- tetragonal Ag1 Ca1 Te2 in P4/mmm: DFT-r2SCAN reflectance at 589 nm 10.68 %, refractive index at a wavelength of 589 nm 1.524, optical extinction coefficient at a wavelength of 589 nm 0.674, refractive index at a wavelength of 193 nm 1.756, optical extinction coefficient at a wavelength of 193 nm 1.807